{"formula": "AlCu2Ag", "sg": "Ama2, orthorhombic", "xc": "PET-MAD-S 1.6 (machine-learned potential)", "modulus of rigidity (Hill average) [GPa]": 49.11, "polycrystalline Young's modulus (Hill) [GPa]": 129.8, "Poisson's ratio (Hill)": 0.322, "v_L (polycrystal) [km/s]": 4.839, "transverse sound velocity v_t of the polycrystalline aggregate [km/s]": 2.480, "θ_D^el [K]": 346.3}
{"formula": "Ga3In2P4Sb", "sg": "R3m, rhombohedral", "xc": "DFT (PBEsol)", "modulus of rigidity (Hill average) [GPa]": 35.70, "polycrystalline Young's modulus (Hill) [GPa]": 91.05, "elastic modulus C11 [GPa]": 118.3, "elastic modulus C12 [GPa]": 45.49, "elastic modulus C13 [GPa]": 35.99, "elastic modulus C33 [GPa]": 136.0}